Simulation summary

Hf₃Zr₃FeBi₂ in P6̄2m | PET-OMat-S (machine-learned potential) | elastic constant C44 64.60 GPa | Poisson's ratio (Hill average) 0.287